Simulation summary

Within r²SCAN+rVV10//rev-vdW-DF2, scission of chemisorbed Ti(CH3) into adsorbed Ti and adsorbed CH3 on Si/Ti-terminated Ti5Si3(0001) (remark: this method puts whole depositions too far uphill; run without spin, with rev-vdW-DF2's change with spin added; the program warned about an electronic state) is found to have a reaction energy (each species adsorbed separately) of -0.54 eV. Within r²SCAN+rVV10//rev-vdW-DF2, the elementary step CCHCHC* → 2CHC* on the Ir(100) surface (remark: not checked against measurements) is found to have a reaction energy (each species adsorbed separately) of -0.35 eV.